Calculated properties

ZnLa2C2 (I4/mmm) by hybrid DFT (HSE06) => theoretical VBM–CBM gap 0.00 eV
Mg4TaAg5 (P4/mmm) by WC => theoretical VBM–CBM gap 0.00 eV
Ba4C2N4Br2ICl (P1) by hybrid DFT (HSE06) => theoretical VBM–CBM gap 4.88 eV
Zn2In2As2SeS (Pm, #6), [100], [010] shear strain component = +1.12% by TASK => theoretical VBM–CBM gap 1.34 eV
SrAu2BiF8 (P-1, #2) by DFT (r2SCAN) => theoretical VBM–CBM gap 0.00 eV
AuCu3-type PuAl3, biaxially strained by +4.5% in the (001) plane, cell otherwise fixed by hybrid DFT (HSE06) => theoretical VBM–CBM gap 0.00 eV
Fe7InN2 (Fm-3m, #225) by HISS => theoretical VBM–CBM gap 0.00 eV
SnGe2SiO8 (Cmmm), +1.6% uniaxial strain along [010], other dimensions held by mBJ => theoretical VBM–CBM gap 3.48 eV
Y4Co3Pt (P4/mmm) by hybrid DFT (HSE06) => theoretical VBM–CBM gap 0.00 eV
Rb3IrH6 (Fm-3m, #225), at 3 GPa by DFT (PBEsol) => theoretical VBM–CBM gap 3.43 eV
Cu9In2Ge (I4/mmm, #139), I4/mmm chemical order, 67% hetero-pairs by DFT (r2SCAN) => theoretical VBM–CBM gap 0.00 eV
K2SiAsP (Ima2), -1.6% uniaxial strain along [001] by r2SCAN50 => theoretical VBM–CBM gap 4.04 eV
SrPb5Te6 (C2/m), +1.5% biaxial strain in the (001) plane by MS1 => theoretical VBM–CBM gap 1.07 eV
K2Na3Br5 (C2/m) by RS-DDH => theoretical VBM–CBM gap 6.91 eV
Co3Pd2Si5 (C2/m, #12) by DFT (PBEsol) => theoretical VBM–CBM gap 0.00 eV
CTe2 (Pbcn), at 1.5 GPa by rVV10 => theoretical VBM–CBM gap 0.17 eV